Task: estimate the r²SCAN result for Tl2SrO4 (Pnma, orthorhombic) (calculated at 300 K).
Answer: median mean free path of heat carriers 10 nm, v_median of heat-carrying phonons 1.9 km/s and thermal-conductivity-weighted median phonon lifetime 6.3 ps

Task: estimate the r²SCAN+rVV10 result for Y2Se2S (Immm, orthorhombic) (calculated at 300 K).
Answer: median mean free path of heat carriers 41 nm, v_median of heat-carrying phonons 2.4 km/s and thermal-conductivity-weighted median phonon lifetime 14 ps